Simulation summary

Within r²SCAN, a neutral vacant potassium site (VK) (12-fold site) in Ruddlesden-Popper K<sub>3</sub>Cu<sub>2</sub>F<sub>7</sub> (24-atom cell, from the pure elements) is found to have a defect formation enthalpy ΔH<sub>f</sub> of 4.6 eV. Within GGA-PBEsol, a neutral vacant gold site (VAu) in LiAuP<sub>2</sub> [Cc, monoclinic] (32-atom cell, from the pure elements) is found to have a defect formation enthalpy ΔH<sub>f</sub> of 1.5 eV. A neutral vacant iridium site (VIr) (site 1 of 2) in Ti<sub>6</sub>Ir<sub>7</sub>Al<sub>16</sub> [Fm-3m, cubic] (29-atom cell, from the pure elements) was studied in DFT-LDA (remark: doubtful: it includes the strain energy of another functional's geometry), where its defect formation enthalpy ΔH<sub>f</sub> equals 3.0 eV. Within GGA-PBEsol, a neutral Ga-on-Ir antisite in BaCaIrGa [R3m] (28-atom cell, from the pure elements) is found to have a defect formation enthalpy ΔH<sub>f</sub> of 0.2 eV. Within PET-OMat-S (machine-learned potential), neutral cobalt on the zirconium site (CoZr) in Sc<sub>2</sub>ZrCo<sub>3</sub> [P-3m1, trigonal] (36-atom cell, from the pure elements) is found to have a defect formation enthalpy ΔH<sub>f</sub> of 1.8 eV. Within MACE-MPA-0 (machine-learned potential), a neutral native copper interstitial (Cu<sub>i</sub>) in copper indium ditelluride [Pmn2<sub>1</sub>, orthorhombic] (32-atom cell, from the pure elements) is found to have a defect formation enthalpy ΔH<sub>f</sub> of 0.7 eV. A neutral Zn vacancy (site 3 of 3) in Hf6CuZn5 [C2/m] (24-atom cell, from the pure elements) was studied in SevenNet-0 (machine-learned potential), where its defect formation enthalpy ΔH<sub>f</sub> equals 1.7 eV. Within r2SCAN+D3(BJ), a neutral vacant selenium site (Va<sub>Se</sub>) (next to 2 V) in CsVSe<sub>3</sub> [C222<sub>1</sub>, orthorhombic] (40-atom cell, from the pure elements) (remark: doubtful: it includes the strain energy of another functional's geometry) is found to have a defect formation enthalpy ΔH<sub>f</sub> of 0.1 eV. A neutral Mn vacancy (8-fold site) in MnFeSi [P3m1] (36-atom cell, from the pure elements) was studied in PET-OMat-S (machine-learned potential) (remark: not the ground state), where its defect formation enthalpy ΔH<sub>f</sub> equals 1.2 eV. Within HSE, a neutral oxygen interstitial defect (O<sub>i</sub>) in Tl<sub>4</sub>ZrTe<sub>4</sub> [C2/m, monoclinic] (27-atom cell, from the pure elements) (remark: doubtful: it includes the strain energy of another functional's geometry) is found to have a defect formation enthalpy ΔH<sub>f</sub> of -1.9 eV. Neutral antimony on the arsenic site (SbAs) (site 3 of 3) in In<sub>4</sub>Ga<sub>2</sub>As<sub>3</sub>Sb<sub>3</sub> [Pm, monoclinic] (24-atom cell, from the pure elements) was studied in PET-MAD-S 1.6 (machine-learned potential), where its defect formation enthalpy ΔH<sub>f</sub> equals 0.3 eV. Within r2SCAN+D4, a neutral vacant oxygen site (VO) (site 1 of 4) in O<sub>2</sub>I [P2<sub>1</sub>/c, monoclinic] (24-atom cell, O-rich) is found to have a defect formation enthalpy ΔH<sub>f</sub> of 1.5 eV. Neutral silver on the ruthenium site (AgRu) in RuAgSn<sub>4</sub> [Fmmm, orthorhombic] (24-atom cell, from the pure elements) was studied in HSE (remark: doubtful: it includes the strain energy of another functional's geometry), where its defect formation enthalpy ΔH<sub>f</sub> equals 1.5 eV. Within GGA-PBEsol, neutral selenium on the sulfur site (SeS) (site 1 of 4) in MgZn<sub>5</sub>S<sub>4</sub>Se<sub>2</sub> [P3m1, trigonal] (36-atom cell, from the pure elements) is found to have a defect formation enthalpy ΔH<sub>f</sub> of 0.3 eV. Within GGA-PBEsol, a neutral vacant calcium site (VCa) (17-fold site) in Ca<sub>3</sub>Mg<sub>3</sub>In<sub>8</sub> [C2/m, monoclinic] (28-atom cell, from the pure elements) is found to have a defect formation enthalpy ΔH<sub>f</sub> of 2.0 eV. A neutral vacant magnesium site (VMg) in MgPtAl [Pnma, orthorhombic] (24-atom cell, from the pure elements) was studied in DFT-LDA (remark: doubtful: it includes the strain energy of another functional's geometry), where its defect formation enthalpy ΔH<sub>f</sub> equals 2.5 eV. Within HSE, a neutral vacant oxygen site (VO) (next to 2 Mn and 2 Ni) in inverse spinel nickel manganite [Imma, orthorhombic] (28-atom cell, from the pure elements) (remark: doubtful: it includes the strain energy of another functional's geometry) is found to have a defect formation enthalpy ΔH<sub>f</sub> of 3.2 eV. Within r²SCAN, a neutral C vacancy (site 2 of 3) in Sc8C5 [C2/m] (26-atom cell, Sc-rich) is found to have a defect formation enthalpy ΔH<sub>f</sub> of 0.4 eV. Within PET-OMAD-S (machine-learned potential), a neutral Ti-on-Pd antisite in Ti3Ir2Pd [P4/mmm] (24-atom cell, from the pure elements) is found to have a defect formation enthalpy ΔH<sub>f</sub> of 1.5 eV. A neutral vacant oxygen site (VO) (site 2 of 4) in YScGe<sub>2</sub>O<sub>7</sub> [C2, monoclinic] (33-atom cell, from the pure elements) was studied in HSE, where its defect formation enthalpy ΔH<sub>f</sub> equals 4.2 eV. A neutral Cu vacancy (next to 4 Ag and 8 Cu) in IrAgCu6 [P4/mmm] (32-atom cell, from the pure elements) was studied in GGA-PBEsol, where its defect formation enthalpy ΔH<sub>f</sub> equals 0.9 eV. A neutral vacant oxygen site (VO) (next to 1 Mn, 1 Sb and 1 Sn) in MnSn<sub>2</sub>SbO<sub>8</sub> [Cmmm, orthorhombic] (24-atom cell, from the pure elements) was studied in HSE (remark: doubtful: it includes the strain energy of another functional's geometry), where its defect formation enthalpy ΔH<sub>f</sub> equals 3.4 eV. Within r²SCAN, a neutral vacant zirconium site (VZr) in MgZrCo [Cmcm, orthorhombic] (36-atom cell, from the pure elements) (remark: doubtful: it includes the strain energy of another functional's geometry) is found to have a defect formation enthalpy ΔH<sub>f</sub> of 3.4 eV. Within r²SCAN, a neutral vacant platinum site (VPt) (site 3 of 4) in Ca<sub>2</sub>Pt<sub>7</sub>GaP<sub>3</sub> [I-4m2, tetragonal] (26-atom cell, from the pure elements) is found to have a defect formation enthalpy ΔH<sub>f</sub> of 1.1 eV.